Calculated properties

clean β-Ga₂O₃(010) surface, surface Ga atom (bonded to 3 O, and to Cl of the adsorbate; level with the adsorbate-free surface's top heavy atom; one of 3 alike) beside reacted SiH2Cl2 (split into SiH2 (on O) and 2 × Cl (on Ga)), coverage 0.73 per nm²
functional: PBEsol ΔSCF on r²SCAN+rVV10 geometries
remark: its lab check passed, but had no case like this; the surface is metastable, as it has a lower form; its calibration, in a metal, may not carry over; other products may be lower
BE(Ga 2p3/2) relative to E_vac of the surface prior to adsorption (single-line experimental calibration): 1123.57 eV